Calculated properties

Calculations on Rb₅AuO₂Te (P4/mmm, tetragonal) (using the K₅AuO₂Te cell parameters) with HSE06 yield a computed minimum direct band gap of 2.426 eV.